Formula  System  Theory  Remark  Result
1H-MoS<sub>2</sub> monolayer (free-standing) with two nearest-possible S vacancies on opposite faces, plus one F atom  permeation TS  RPBE-D3(0) on r²SCAN+rVV10 geometries  bonds of the sheet break open  total magnetic moment 1 μB; maximum magnitude of an atomic moment opposed to the main moment, PAW-sphere integrated 0.85 μB; m<sub>max</sub> in the PAW sphere 0.92 μB
Si vacancy near the interface of nitridated SiO<sub>2</sub> with the polar faces of 4H-SiC  3.2 Å into the 4H-SiC from interface 1, the Si face, (0001), of 4H-SiC against nitrided SiO2, at a site bonded to 4 C  HSE06  one site in one model; the defect moves or rebonds away from this site; its rebonding leaves an atom further out short of a bond  spin-only total magnetic moment of the supercell, charge state +2 0.00 μB; minimum carbon–carbon separation across the vacancy in the +2 charge state 1.51 Å